Computed values

crystal, space group, system, functional, remark, surface energy [J/m2]
AgCd, "P-6m2, #187", "(11-20) facet, 7.5 Å thick", PBE+D3, doubtful: it includes the strain energy of another functional's geometry, 1.2